We ran hybrid DFT (HSE06) on a single oxygen vacancy near the interface between (100)-oriented orthorhombic HfO2 and the amorphous SiO2 beneath it (distance to interface 1 = 0.6 Å, in a-SiO2, nearest neighbors 1 × Hf, 1 × Si) (remark: one site in one model; this method missed its lab check) and found that its isotropic HFCC (29Si) of the atom with the largest spin population, charge state +1 is -1073.5 MHz. We ran rev-vdW-DF2 on atomic H adsorbed on Si-terminated NbSi2(10-12) precovered with 16.9 Nb per nm² (1.53 nm² cell) (remark: the surface itself rearranges; the layer rearranges into a lower form than its reference; an adsorbed state may be short-lived; the layer is metastable) and found that its shortest H-Nb distance (adsorbate H, surface Nb) is 2.01 Å. When tetragonal (P42/nmc) ZrO2 with Al on 12.5% of the cation sites and compensating vacancies on 3.12% of the O sites (clamped to the polar phase's (001) plane at 0% biaxial strain, in its own lowest orientation, one quasi-random Zr28Al4O62 cell) is calculated with r²SCAN+rVV10 (remark: this method missed its lab check; the tetragonal cell is distorted, and is tetragonal only on average), the excess energy over the monoclinic thin film is -12.5 meV per formula unit. When a La atom occupying a Si lattice site in 4H-carborundum (4H polytype, quasicubic silicon site, -1 charge state) is calculated with HSE06 (partly with r²SCAN force constants) + T-matrix (remark: not checked against measurements; the defect's scattering is probably a little low; a charged defect's resonance can depend on the cell's size; from a small supercell, whose images affect the defect strongly), the lowest resonant phonon-scattering frequency, sharp or broad, from the scattering phase shifts is 2.8 THz. When the reaction Ni(Me-amd)2* + H* → Ni(Me-amd)* + HMe-amd* on Ni(111) (HMe-amd: N,N'-dimethylacetamidine, Me-amd: N,N'-dimethylacetamidinate) is calculated with harmonic transition-state theory on rev-vdW-DF2 (remark: this method missed its lab check on barriers; the saddle is only one stage's, and another may be higher; DFT didn't follow the whole path), the 200 °C forward rate constant per site at unit coverages, log10(k/s⁻¹) is -0.5, the 300 °C forward rate constant per site at unit coverages, log10(k/s⁻¹) is 2.4, the 400 °C forward rate constant per site at unit coverages, log10(k/s⁻¹) is 4.4 and the log10 of the reverse reaction rate per site in s⁻¹ at unit coverages and 300 °C is 6.6. We ran DFT (r2SCAN) on C diffusion along the symmetric tilt grain boundary of hcp Ru with boundary plane (11-22) and tilt axis [1-100] (remark: this method missed its lab check) and found that its relative energy of substitutional C, referenced to the most stable C state there is 2.09 eV and its interstitial carbon energy relative to the most stable carbon state there is 0.00 eV. We ran r²SCAN+rVV10 on a single gallium atom on the (111) face of silver (remark: this method missed its lab check on barriers) and found that its ΔE_hop, easy direction is 0.052 eV. When the near-interfacial P_Ge defect with H incorporated in GeO2-on-Ge(001) (3.6 Å deep in Ge, measured from interface 1) is calculated with hybrid DFT (HSE06) (remark: one site in one model; not checked against measurements), the H binding energy at fixed charge state q = +1 (free-atom reference, positive = bound) is 1.09 eV, the H binding energy at fixed charge state q = 0 (free-atom reference, positive = bound) is 1.93 eV, the H detachment energy to a free atom (electron chemical potential at the Ge valence band top, positive if bound) is 1.32 eV, the BE relative to gas-phase atomic H (EF = (EC + EV)/2 of Ge, positive = favorable binding) is 1.66 eV and the Eb vs. free H atom (EF = EC of Ge, positive if bound) is 1.74 eV. We ran r²SCAN + T-matrix and Boltzmann transport on interstitial N in alpha-beryllium monoxide (q = -1, defect density 1×10²⁰ cm⁻³, without phonon-carrier scattering) (remark: this method missed its lab check on dopants that give free carriers; the defect's scattering is probably a little low) and found that its average phonon-defect scattering rate at 3 THz is 2.9 ns⁻¹, its average phonon-defect scattering rate at 4 THz is 12 ns⁻¹, its average phonon-defect scattering rate at 6 THz is 220 ns⁻¹, its average phonon-defect scattering rate at 8 THz is 160 ns⁻¹, its average phonon-defect scattering rate at 12 THz is 130 ns⁻¹ and its average phonon-defect scattering rate at 16 THz is 120 ns⁻¹. We ran r²SCAN+rVV10 on nitrogen- and hydrogen-codoped monoclinic HfO2, space group P21/c, with N on 1.56% and H on 1.56% of anion sites (Hf32O62NH cell at its equilibrium lattice parameters) and found that its mean static relative permittivity at constant strain is 17.2, its lowest principal static dielectric constant at constant strain is 14.4, its intermediate principal value of the clamped static dielectric tensor is 18.0 and its largest principal static εr at constant strain is 19.3. We ran binary-encounter-Bethe (BEB) theory on G0W0 levels//ωB97X-D3(BJ) on gaseous Te(CF3)Cl (name: chloro(trifluoromethyl)tellurium) (remark: this method missed its lab check) and found that its maximum total electron-impact ionization cross section is 12.8 Å². We ran DFT (r2SCAN) on GaP (space group F-43m) doped with 3.9×10²⁰ cm⁻³ Mg occupying 1.56% of the Ga sublattice (neutral dopants on a regular lattice, r2SCAN cell of the dopant-free crystal, SOC off) (remark: not checked against measurements) and found that its doping-induced valence band edge shift (aligned at the host cores) is 0.043 eV, its valence-band-edge spectral weight after doping is 96 %, its percentage contribution of magnesium to the valence band maximum (VBM) is 0.3 %, its dopant-induced CB edge shift (host-core reference) is 0.028 eV, its conduction-band-edge spectral weight after doping is 99 % and its Mg-projected weight of the conduction-band edge is 0.1 %.